compound  space group  case  theory  remark  result
Ba3ZrSn2O9  P4/mmm  -  DFT-PBEsol  -  harmonic mean of the directional hole effective masses 1.383 mₑ
TaNbO5  Pmm2  uniaxial strain ε = -0.5% along [001]  DFT-PBE  -  harmonic mean of the directional hole effective masses 1.878 mₑ; strain energy per atom 0.300 meV atom⁻¹; applied uniaxial stress (σ > 0 for tension) -1.383 GPa
InSc2AlN4  P-4m2  +1.5% biaxial strain in (001), no Poisson relaxation  AM05  doubtful  harmonic mean of the directional hole effective masses 8.226 mₑ
GeSn5N8  Pm  -  rev-vdW-DF2  doubtful  harmonic mean of the directional hole effective masses 2.103 mₑ